Formula  Method  Common logarithm of the rate constant of the forward reaction in s⁻¹ per site, at 200 °C and unit coverages  Common logarithm of the rate constant of the forward reaction in s⁻¹ per site, at 300 °C and unit coverages  Common logarithm of the rate constant of the forward reaction in s⁻¹ per site, at 400 °C and unit coverages  300 °C reverse rate constant per site at unit coverages, log10(k/s⁻¹)
surface reaction CHCHCCHCHO(ads) + O(ads) → CHCHCCHCO(ads) + OH(ads) on Cu(111)  harmonic transition-state theory on RPBE//rev-vdW-DF2  2.3  4.2  5.6  2.7